Simulation summary

- amorphous form of InGaZnO4, O atom (bonded to 1 In and 2 Ga at 1.84 to 2.16 Å), pristine, quenched model 2: r2SCAN with semicore states (remark: such values missed their lab check; a learned potential made the glass) ¹⁷O C_Q 4.88 MHz